DFT results

clean TiN(100) surface, reaction [C2H3O2]* + Mo(C6H6)2 → [C2H3O2]Mo(C6H6)* + C6H6 at a full inhibitor layer of acetic acid (bound by AcOH → C2H3O2* + ½ H2; 5.6 per nm²), less one molecule per cell,, 10 Pa gas pressure, 1.78 nm² cell by transition-state theory on r²SCAN+rVV10 (remark: not checked against measurements; a structure isn't fully relaxed; from a constrained structure, not a true saddle; its electronic state is in doubt; with estimated vibrations) -> common logarithm of the net per-site reaction rate in s⁻¹ at 150 °C, competition from other reactions ignored -30.8, common logarithm of the net per-site reaction rate in s⁻¹ at 250 °C, competition from other reactions ignored -24.8, common logarithm of the net per-site reaction rate in s⁻¹ at 350 °C, competition from other reactions ignored -20.8
clean Cu(111) surface, reaction CH3O3S* + H2O → MeSO3H + OH* at a full inhibitor layer of methanesulfonic acid (bound by MeSO3H → CH3SO3* + ½ H2; 5.4 per nm²), 10 Pa gas pressure, 1.48 nm² cell by transition-state theory on optB88-vdW//r²SCAN+rVV10 (remark: r2SCAN+rVV10 missed its lab check on layers' densities and losses; includes a rearrangement of the surface; other bonds change too; the loss may only thin the layer) -> common logarithm of the net per-site reaction rate in s⁻¹ at 150 °C, competition from other reactions ignored -4.5, common logarithm of the net per-site reaction rate in s⁻¹ at 250 °C, competition from other reactions ignored -2.6, common logarithm of the net per-site reaction rate in s⁻¹ at 350 °C, competition from other reactions ignored -1.5, common logarithm of the net per-site reaction rate in s⁻¹ at 450 °C, competition from other reactions ignored -0.9
amorphous SiO2 with 4.1 OH per nm², reaction O-H* + GaMe3 → O-GaMe2* + CH4 (GaMe3 = trimethylgallium), 1.45 nm² cell, gas at 10 Pa by transition-state theory on ωB97M-V//r²SCAN+rVV10 (remark: r2SCAN+rVV10 missed its lab check on sticking probabilities; one patch of a glass that a learned potential made; the slab has a lower form) -> common logarithm of the net per-site reaction rate in s⁻¹ at 150 °C, competition from other reactions ignored 1.7, common logarithm of the net per-site reaction rate in s⁻¹ at 250 °C, competition from other reactions ignored 1.2, common logarithm of the net per-site reaction rate in s⁻¹ at 350 °C, competition from other reactions ignored 0.8, common logarithm of the net per-site reaction rate in s⁻¹ at 450 °C, competition from other reactions ignored 0.6
amorphous Al2O3 surface with an OH density of 7.2 nm⁻², reaction C6H13S* + H2 → HexSH + H* at a full inhibitor layer of hexanethiol (bound by HexSH + OH* → C6H13S* + H2O; 4.5 per nm²), 10 Pa gas pressure, 1.11 nm² cell by transition-state theory on r²SCAN+rVV10 (remark: this method missed its lab check on layers' densities and losses; an upper limit; one patch of a glass that a learned potential made; the slab has a lower form) -> common logarithm of the net per-site reaction rate in s⁻¹ at 150 °C, competition from other reactions ignored -17.5, common logarithm of the net per-site reaction rate in s⁻¹ at 250 °C, competition from other reactions ignored -13.6, common logarithm of the net per-site reaction rate in s⁻¹ at 350 °C, competition from other reactions ignored -10.9, common logarithm of the net per-site reaction rate in s⁻¹ at 450 °C, competition from other reactions ignored -9.0
amorphous HfO2 surface with an OH density of 6.7 nm⁻², reaction [C4H9O3P]H* + HfCp(NMe2)3 → [C4H9O3P]Hf(C5H5)(NMe2)2* + HNMe2 (HfCp(NMe2)3 = (cyclopentadienyl)tris(dimethylamido)hafnium) at a full inhibitor layer of butylphosphonic acid (bound by BuPO3H2 + OH* → PC4H10O3* + H2O; 3.3 per nm²), less one molecule per cell,, 10 Pa gas pressure, 1.19 nm² cell by transition-state theory on HSE06-D3(BJ)//r²SCAN+rVV10 (remark: not checked against measurements; from a constrained structure, not a true saddle; one patch of a glass that a learned potential made; with estimated vibrations) -> common logarithm of the net per-site reaction rate in s⁻¹ at 150 °C, competition from other reactions ignored 1.1, common logarithm of the net per-site reaction rate in s⁻¹ at 250 °C, competition from other reactions ignored -0.4, common logarithm of the net per-site reaction rate in s⁻¹ at 350 °C, competition from other reactions ignored -1.5
β-Si3N4(0001) with 6.0 OH and 6.0 NH per nm², carrying the product of Ru(dmbd)(CO)3 → Ru(dmbd)(CO)2* + CO, reaction Ru(dmbd)(CO)2* + H2 → Ru(dmbd)(CO)2(H2) (which leaves the surface), 10 Pa gas pressure, 1.50 nm² cell by transition-state theory on optB88-vdW//r²SCAN+rVV10 (remark: not checked against measurements; the saddle may be that of another motion; the slab has a lower form) -> common logarithm of the net per-site reaction rate in s⁻¹ at 150 °C, competition from other reactions ignored -0.6, common logarithm of the net per-site reaction rate in s⁻¹ at 250 °C, competition from other reactions ignored 0.4, common logarithm of the net per-site reaction rate in s⁻¹ at 350 °C, competition from other reactions ignored 1.1, common logarithm of the net per-site reaction rate in s⁻¹ at 450 °C, competition from other reactions ignored 1.6
Si0.5Ge0.5(100)-2×1 surface with one hydrogen atom bonded to each end of every dimer, reaction Ge2H6 → GeH2(GeH3)* + H* (opening one of the surface's Si-Ge bonds), 10 Pa gas pressure, 1.22 nm² cell by transition-state theory on ωB97M-V//r²SCAN+rVV10 (remark: r2SCAN+rVV10 missed its lab check on sticking probabilities; one random arrangement of the alloy; with estimated vibrations) -> common logarithm of the net per-site reaction rate in s⁻¹ at 150 °C, competition from other reactions ignored -19.7, common logarithm of the net per-site reaction rate in s⁻¹ at 250 °C, competition from other reactions ignored -15.8, common logarithm of the net per-site reaction rate in s⁻¹ at 350 °C, competition from other reactions ignored -13.0, common logarithm of the net per-site reaction rate in s⁻¹ at 450 °C, competition from other reactions ignored -11.1
bare Ru(0001), reaction Hf(NMe2)4 → Hf(NMe2)3* + NMe2* (Hf(NMe2)4 = tetrakis(dimethylamido)hafnium) at a full inhibitor layer of hexanethiol (bound by HexSH → C6H13S* + ½ H2; 5.7 per nm²), less one molecule per cell,, 1.57 nm² cell, gas at 10 Pa by transition-state theory on rev-vdW-DF2//r²SCAN+rVV10 (remark: not checked against measurements; a structure isn't fully relaxed; from a constrained structure, not a true saddle; the final products' energy is unknown; with estimated vibrations) -> common logarithm of the net per-site reaction rate in s⁻¹ at 150 °C, competition from other reactions ignored -80.9, common logarithm of the net per-site reaction rate in s⁻¹ at 250 °C, competition from other reactions ignored -66.7, common logarithm of the net per-site reaction rate in s⁻¹ at 350 °C, competition from other reactions ignored -57.1
clean Mo(110) surface, reaction MoOF4 → MoOF3* + F* at a full inhibitor layer of butanethiol (bound by BuSH → C4H9S* + ½ H2; 5.9 per nm²), less one molecule per cell,, 10 Pa gas pressure, 1.54 nm² cell by transition-state theory on optB88-vdW//r²SCAN+rVV10 (remark: not checked against measurements; from a constrained structure, not a true saddle; the adsorbed precursor is ionized, so this holds only at about one per cell; the inhibitors move aside, over an unknown barrier; the top may be a constrained point on the way into the layer; with estimated vibrations) -> common logarithm of the net per-site reaction rate in s⁻¹ at 250 °C, competition from other reactions ignored 4.2, common logarithm of the net per-site reaction rate in s⁻¹ at 400 °C, competition from other reactions ignored 4.1, common logarithm of the net per-site reaction rate in s⁻¹ at 550 °C, competition from other reactions ignored 1.6
bare W(110), reaction Hf(MeCp)2Me(OMe) → C14H19HfO* + H* (by C-H scission; Hf(MeCp)2Me(OMe) = methoxo(methyl)bis(methylcyclopentadienyl)hafnium) at a full inhibitor layer of butylphosphonic acid (bound by BuPO3H2 → PC4H10O3* + ½ H2; 5.4 per nm²), less one molecule per cell,, 1.48 nm² cell, gas at 10 Pa by transition-state theory on rev-vdW-DF2//r²SCAN+rVV10 (remark: not checked against measurements; from a constrained structure, not a true saddle; the final products' energy is unknown; the reference layer relaxed to a lower form; with estimated vibrations) -> common logarithm of the net per-site reaction rate in s⁻¹ at 150 °C, competition from other reactions ignored -52.7, common logarithm of the net per-site reaction rate in s⁻¹ at 250 °C, competition from other reactions ignored -43.4, common logarithm of the net per-site reaction rate in s⁻¹ at 350 °C, competition from other reactions ignored -37.1
amorphous TiO2 surface with an OH density of 4.1 nm⁻², reaction [C5H7O2]* + Ru(tmm)(CO)3 → [C5H7O2]Ru(tmm)(CO)2* + CO (Ru(tmm)(CO)3 = tricarbonyl(trimethylenemethane)ruthenium) at a full inhibitor layer of acetylacetone (enol) (bound by Hacac + OH* → C5H7O2* + H2O; 2.0 per nm²), less one molecule per cell,, 10 Pa gas pressure, 1.46 nm² cell by transition-state theory on ωB97M-V//r²SCAN+rVV10 (remark: not checked against measurements; an unconfirmed saddle; one patch of a glass that a learned potential made; with estimated vibrations) -> common logarithm of the net per-site reaction rate in s⁻¹ at 150 °C, competition from other reactions ignored -14.2, common logarithm of the net per-site reaction rate in s⁻¹ at 250 °C, competition from other reactions ignored -11.6, common logarithm of the net per-site reaction rate in s⁻¹ at 350 °C, competition from other reactions ignored -9.9